formula	symmetry	theory	volume per atom [Å^3/atom]
Pd₂Te	No. 36	r2SCAN	18.6
LiBiBr₄	No. 12	r2SCAN	31.8
IrBiSb	No. 14	r2SCAN	23.7
La₁₁V₄O₂₆	No. 2	r2SCAN+U	16.0
BaTeS3	Pnma	r2SCAN+rVV10	28.2
RaCa₆O(PO₄)₄	No. 166	r2SCAN	13.1
TiOsSi	No. 46	r2SCAN	14.2
AgSi₂₉N₄₀	No. 1	r2SCAN	10.5
BiSc₄Te₃	No. 194	r2SCAN+rVV10	25.8
TbMgSb	No. 139	r2SCAN+rVV10	24.7
Mg₁₆W₇MoO₄₀	No. 42	r2SCANh	11.9
CuCrTeO₆	No. 34	r2SCAN+U	10.3